Simulation summary

* MoCl5 adsorbed on Mo(321) precovered with 5.4 Al per nm², 1.11 nm² cell: rev-vdW-DF2 (remark: it may split as it lands) shortest Mo_ads–Mo_surf distance 2.74 Å, d(Mo_ads–Al_surf), shortest 2.78 Å, d(Cl_ads–Mo_surf), shortest 2.38 Å, d(Cl_ads–Al_surf), shortest 2.25 Å, longest intra-adsorbate Mo-Cl bond length 2.72 Å
* adsorbed Mo atom on the Si-terminated Mo3Si(110) surface precovered with 14.8 O atoms/nm², cell cross-section 1.35 nm^2: rev-vdW-DF2 (remark: the surface itself rearranges; the layer rearranges into a lower form than its reference; the layer has a lower arrangement that the search missed) shortest Mo_ads–Mo_surf distance 2.46 Å, d(Mo_ads–Si_surf), shortest 2.62 Å